DFT results

## Ba₃Sc₂O₅Cl₂ (space group I4/mmm)
hybrid DFT (HSE06) results
computed least direct gap: 5.52 eV
computed band gap with spin-orbit coupling: 5.26 eV
density: 4.95 g/cm³
energy above competing phases: -9 meV/atom

## Zr₂SnO₆ (space group P4₂/mnm)
hybrid DFT (HSE06) results
computed least direct gap: 4.34 eV